| compound | symmetry | method | remark | ω_max(Γ) [cm⁻¹] |
|---|---|---|---|---|
| tetragonal Ti2NbGa2 | P4/mbm, tetragonal | PET-OMat-S (machine-learned potential) | without LO-TO splitting | 325 |